Computed values

We ran r2SCAN ΔSCF on r2SCAN+rVV10 geometries on a C atom (bonded to 3 H and N; one of 6 alike) of gaseous tris(dimethylamino)arsine (As(NMe2)3) (molecule in vacuo) (remark: its lab check passed, but lacked some of these elements) and found that its C 1s BE (vs. E_vac, one-point calibration to experiment) is 290.90 eV, its carbon 1s core-electron binding energy shift (ΔCEBE) from C bonded to 4 H in gaseous CH4 is 0.05 eV, its initial-state part of BE(C 1s) − BE(1s of C bonded to 4 H in CH4 gas) is 0.93 eV and its screening contribution to the C 1s binding energy shift with respect to C bound to 4 H atoms in gaseous CH4 is -0.88 eV.
We ran ωB97M-V//ωB97X-D3(BJ) on gaseous SnH2(vinyl) (name: dihydrido(vinyl)tin) (remark: not checked against measurements) and found that its vertical ionization energy is 7.75 eV, its adiabatic ionisation potential (AIP) is 6.97 eV, its vertical electron affinity is 1.23 eV, its adiabatic electron affinity (AEA) is 1.87 eV and its anion VDE is 2.38 eV.
We ran LAK ΔSCF on r2SCAN geometries on an In atom (with a share of the trapped electrons; neighbours O at 2.09, 2.16 and 2.33 Å; nearest metal Zn at 2.63 Å; 4.2 Å from the defect) at interstitial H (charge -1; as a hydroxyl; nearest metals Ga at 2.2 Å, Zn at 2.2 Å, Ga at 2.5 Å, Zn at 2.6 Å and In at 3.1 Å) in amorphous In-Ga-Zn oxide (In:Ga:Zn = 4:2:3) (remark: not checked against measurements; a learned potential made the glass; metals trap two of the electrons, and in HSE06 such forms are almost never as stable as charge +1; includes a lasting rearrangement of the glass; without the cell's charged background, about 0.2 eV higher per unit of positive charge) and found that its In 3d XPS binding energy shift vs. the mean over In atoms in the defect-free film is 0.10 eV.
We ran PBEsol on HSE06 geometries on interstitial H (charge -1; 0.5 Å into the amorphous Al2O3 from the interface; nearest its centre are H at 0.0 Å, Al at 1.6 Å and Al at 2.3 Å) in a stack of amorphous Al2O3 on amorphous SiO2 (remark: atoms' shifts narrowly missed their lab check; one small model of the interface; includes a wider rearrangement of the stack) and found that its defect-induced O 1s BE shift without final-state effects (one atom 2.5 Å from the defect center, higher signed value of the 2 site types there) is 0.33 eV, its defect-induced ΔEB(O 1s) (initial state, one atom 2.6 Å from the defect center, lower of 2 distinct values there) is -0.46 eV, its defect-induced O 1s BE shift without final-state effects (one atom 2.6 Å from the defect center, higher signed value of the 2 site types there) is -0.21 eV, its defect-induced Si 2p core-level binding-energy shift without final-state effects, for an individual atom 2.6 Å from the defect centre is -0.05 eV, its defect-induced O 1s core-level binding-energy shift without final-state effects, for an individual atom 2.7 Å from the defect centre is -0.40 eV and its defect-induced Al 2p core-level binding-energy shift without final-state effects, for an individual atom 2.8 Å from the defect centre is -0.58 eV.
We ran DD-PBE0 on HSE06 geometries on Sb(Al) in α-Al2O3 (R-3c) (charge -1, spin 1/2, about C3 symmetry, nucleus: O with 3 Al at 1.80 to 1.90 Å, 2.61 Å from the atom with the most spin, mean of 3 alike) and found that its isotropic part of the ¹⁷O hyperfine tensor is -49.1 MHz, its ¹⁷O dipolar hyperfine coupling T (A∥ = a_iso + 2T) is -7.30 MHz, its quadrupolar coupling constant χ of oxygen-17 is 3.00 MHz and its site spin magnetisation (Voronoi-cell integration) is 0.058 electrons.
We ran PBE0-D3(BJ)/SMD//B3LYP-D4 on Si–N bond scission by N(CH3)4⁺/OH⁻ in water for the Si(NH2)2(OH)-NHSiH3 cluster model of silicon nitride (reactants plus 3 explicit H2O, preformed etchant complex conc. 1 M, associative mechanism) (remark: this method missed its lab check; the change with temperature is unreliable; ωB97M-V's Si-N barriers are far below those from measured etch rates) and found that its per-bond log10 TST rate (rate in s⁻¹) for 1 M preassociated etchant at T = 80 °C is 2.9.
We ran ωB97M-V//ωB97X-D3(BJ) on gaseous CoF(NH2)⁺ (cation of: amidofluorocobalt) (remark: a ground state's spin is unsure) and found that its lowest-energy spin multiplicity is 5.
When hydrolytic Si–O cleavage facilitated by aqueous ethylenediamine in a SiF3-OSiH3 cluster representing SiO2 (extra explicit waters: 3, etchant: 1 M, mechanism: associative) is calculated with ωB97M-V/SMD//B3LYP-D4 (remark: this method missed its lab check), the ΔG of the reactant complex vs. separated reactants (25 °C) is 29.9 kJ/mol, the free-energy difference at 25 °C (first intermediate, an adduct, minus separated reactants) is -54.6 kJ/mol, the Gibbs free energy ΔG at 25 °C of the second transition state, in which the Si–O bond forms and hydrogen is transferred, referenced to infinitely separated reactants is -16.1 kJ/mol, the ΔG of the second intermediate vs. separated reactants (adduct, 25 °C) is -44.6 kJ/mol, the TS3 free energy vs. free reactants (H transfer with Si-O bond rupture, 25 °C) is -15.6 kJ/mol and the Gibbs free energy change from the separated reactants to the product complex at 25 °C is -48.6 kJ/mol.
We ran r2SCAN on r2SCAN+rVV10 geometries on the reaction Si-N + H2S → Si-SH + H-N of one molecule with one Si-N bond in non-crystalline Si3N4 (for one representative 1.74 Å Si–N bond, attacked Si coordinated by 4 N, leaving N by 3 Si, at 109° and 130° to the breaking bond) (remark: not checked against measurements; a learned potential made the glass; other bonds change too) and found that its encounter complex energy relative to the infinitely separated molecule and glass is 4.08 eV.
We ran HSE06 on r2SCAN+rVV10 geometries on La in place of Hf paired with a vacancy of O at the 180° domain wall on (010) in polar orthorhombic (Pca21) Hf0.5Zr0.5O2 (with the tetragonal pattern reversed and the polar layers in register, which is locally Pbca, cations ordered in planes that alternate along c, charge +1, defect at (0, 0, 0) and (-0.25, -0.25, 0.25) of the non-polar parent's cell, 3-fold O site, one defect per 53 Å² of wall) (remark: not checked against measurements; uncorrected for its images' field, which can attract the wall; the defect changes its form as the wall passes) and found that its unsigned energy difference of the defect between the two domains is 0.001 eV.
We ran PBEsol (partly with r2SCAN force constants) + T-matrix and Boltzmann transport on H(O) in monoclinic ZrO2 (O site with CN = 3, q = +1, defect conc. 1E20/cm3, excl. free-carrier scattering, a axis shortest and c longest) (remark: the same calculation in r2SCAN missed its lab check on dopants that give free carriers; the defect's scattering is probably a little low; the host's anharmonic force constants fit less well than usual) and found that its lattice thermal conductivity along the a axis at 300 K is 9.87 W m-1 K-1, its phonon thermal conductivity in the b direction at 300 K is 11.7 W m-1 K-1 and its lattice thermal conductivity perpendicular to the ab plane at 300 K is 8.79 W m-1 K-1.
We ran r2SCAN + a Boltzmann size-effect model on La1 Pt1 (Cmcm) ((011) surface orientation, [100] transport direction, no grain boundaries, purely diffuse surface scattering) (remark: not checked against measurements; its bulk resistivity comes from a calculation that missed its lab check) and found that its ρ_film (5 nm, 295 K) is 29.7 micro-ohm cm, its ρ_film (10 nm, 295 K) is 24.3 micro-ohm cm and its ρ_film (20 nm, 295 K) is 21.6 micro-ohm cm.
When the recoil ejection of Cl from the surface of Ge(100)-(2×1), with one Cl on each dimer atom (kick along the outward normal to the Cl atom, which has 1 Cl-Ge bond to the surface and is outermost, 1.28 nm² cell at 0 K) is calculated with r2SCAN meta-GGA (remark: this method missed its lab check on differences between elements' cohesive energies), the vertical dissociation energy for removing a neutral chlorine atom at fixed geometry is 3.52 eV.
When the etch step (*O)3SiF + CH2F2(g) → (*O)2SiF2 + *OCH2F (CH2F2 breaking the Si-O back bond) on α-cristobalite SiO2(101) with 4.9 Q3 silanols per nm² (1.63 nm² supercell) is calculated with r2SCAN+rVV10, the QTAIM charge of the reacting Si atom in the transition state is 3.38 e, the QTAIM charge of the reacting O atom in the transition state is -1.57 e, the QTAIM charge of the reacting C atom in the transition state is 0.93 e and the QTAIM charge of the reacting F atom in the transition state is -0.84 e.
We ran harmonic transition-state theory on rev-vdW-DF2 on the reaction H2* + O* → OH* + H* on W(110) (remark: this method missed its lab check on barriers) and found that its log10 k_fwd (s⁻¹ per site, unit coverages) at 200 °C is 2.1, its log10 k_fwd (s⁻¹ per site, unit coverages) at 300 °C is 3.9, its log10 k_fwd (s⁻¹ per site, unit coverages) at 400 °C is 5.2 and its lg(k_rev/s⁻¹) at 300 °C, site-normalised, unit coverages is 7.4.
We ran PBEsol ΔSCF on r2SCAN geometries on an added O atom (bonded to 3 Al at 1.75 to 1.91 Å; 3.5 Å into the amorphous Al2O3 from the electrode's outer plane) at interstitial O (3.5 Å into the amorphous Al2O3 from the electrode's outer plane) in a stack of amorphous Al2O3 sandwiched between Mo(110) electrodes with 6.2 additional O atoms/nm² (remark: atoms' shifts narrowly missed their lab check; one small model of the interface; the stack has a lower, rebuilt form; includes a wider rearrangement of the stack; the oxide's binding energies are probably too high) and found that its O 1s BE (vs. EF, calibrated to one measured line) is 531.77 eV.